Computed values

The (201) surface of Hf8C2N3 [C2/m] was studied in r2SCAN meta-GGA, where its surface energy γ equals 2.37 J/m^2. Within r2SCAN+rVV10, the CdIn₂GeN₄(110) surface [No. 31] is found to have a surface energy γ of 1.61 J/m^2. Within revTPSS, HfAl₄C₄ [No. 164] is found to have a ΔH_f of -0.35 eV per atom. Within r2SCAN+rVV10, GdLuI₆ [No. 146] (remark: the magnetic order is undecided) is found to have a magnetic moment per atom of 0.88 μB/atom.